{"formula": "Ta3HfC4", "sg": "Pmmm", "xc": "PET-MAD-S 1.6 (machine-learned potential)", "compression modulus [GPa]": 249}
{"formula": "Ca₂SbH", "sg": "#129", "xc": "PET-MAD-S 1.6 (machine-learned potential)", "compression modulus [GPa]": 42}
{"formula": "MgCo5", "sg": "P-62m", "xc": "DFT-PBEsol", "compression modulus [GPa]": 151}
{"formula": "Ti₂TaBi", "sg": "#123", "xc": "DFT (r2SCAN)", "compression modulus [GPa]": 131}
{"formula": "W₂VMo₃Cr₂", "sg": "#107", "xc": "DFT-PBEsol", "compression modulus [GPa]": 278}
{"formula": "LaSrPdAg", "sg": "#38", "xc": "SevenNet-l3i5 (machine-learned potential)", "compression modulus [GPa]": 37}
{"formula": "NaSr₂RbCl₆", "sg": "#146", "xc": "DFT-PBEsol", "compression modulus [GPa]": 22}
{"formula": "Ba2AlBiO6", "sg": "Fm-3m", "xc": "DFT-PBEsol", "compression modulus [GPa]": 141}